First-principles data

According to RPBE//rev-vdW-DF2, AlH2(Me-amd) adsorbed on Al/Ir-terminated IrAl(110) (Me-amd: N,N'-dimethylacetamidinate) (remark: the same calculation in rev-vdW-DF2 missed its lab check on binding energies; a bond is so stretched that an adsorbate may be little more than its pieces) has a G<sub>ads</sub> (harmonic), 10 Pa, 200 °C of -1.71 eV, a G<sub>ads</sub> (harmonic), 10 Pa, 300 °C of -1.44 eV and a G<sub>ads</sub> (harmonic), 10 Pa, 400 °C of -1.17 eV.